First-principles data

| compound | symmetry | case | functional | remark | binding energy of interstitial nitrogen to the vacancy excluding ZPE (positive for attraction) [eV] | trapping energy of interstitial nitrogen at the vacancy (positive if trapping is favourable, including r2SCAN zero-point energy) [eV] |
|---|---|---|---|---|---|---|
| niobium carbide | Fm-3m | N at a vacancy trap on the Nb sublattice, N with 5 Nb in its coordination shell, host C pushed out of the lattice sites | PBEsol on rescaled r2SCAN geometries | not checked against measurements | 4.16 | 4.16 |
| IrO2 | P42/mnm | N trapped at a vacancy of O, N next to 3 Ir and 1 O | r2SCAN+rVV10 on rescaled r2SCAN geometries | not checked against measurements | 5.68 | 5.69 |